monoclinic Li6Mn2O5F3 (C2/m) | r²SCAN+U | volume 8.3 Å³/atom
rhombohedral PdPt2Au (R-3m) | r²SCAN | volume 15.7 Å³/atom
hexagonal ZnWN2 (P6_3mc) | r²SCAN | volume 10.6 Å³/atom
monoclinic K8Ti9Te18 (Cm), (111)-oriented surface | r²SCAN+rVV10 | surface energy 0.40 J/m2
CoTiN (P4/nmm), j: 0.4, double counting: fixed, bands: r2scan, kelvin: 600 | r²SCAN+DMFT at 600 K with J = 0.4 eV and a fixed double counting | magnetic ions' share of the states at the poorer edge of the gap by DMFT, taken as 0 if there is no gap or a wide band sets it 0.00 %
monoclinic AgSbTeS (C2/m) | vdW-DF3-opt2 | volume 27.4 Å³/atom
rhombohedral BeSi2Sb2 (R-3m) | r²SCAN+rVV10 | net moment 0.00 μB/atom
V2RuGe6 (C222) | r²SCAN | volume 14.4 Å³/atom
trigonal CsZr3F13 (P-3m1) | r²SCAN+rVV10 | volume 15.2 Å³/atom
Be4As2S (P42/nmc) | diffusion Monte Carlo on cohesion (with LDA's fixed nodes) | cohesive energy by diffusion Monte Carlo 3.61 eV per atom
monoclinic Ba3IrO5 (C2/c) | r²SCAN | volume 16.9 Å³/atom
tetragonal BaFeZnAs2 (P4/nmm) | revTPSS | net moment 0.00 μB/atom
trigonal CrFeAl (P3m1) | r²SCAN | largest atomic moment 2.81 μB | magnetisation 0.17 T | size of the spin polarisation at Fermi level 35 %
hexagonal BaIn2Ge6As2 (P6_3/mmc) | r²SCAN | bulk modulus 58 GPa
monoclinic NbSiO4 (P2_1) | r²SCAN | net moment 0.00 μB/atom
MnAlSi (Fdd2) | r²SCAN | net moment 0.00 μB/atom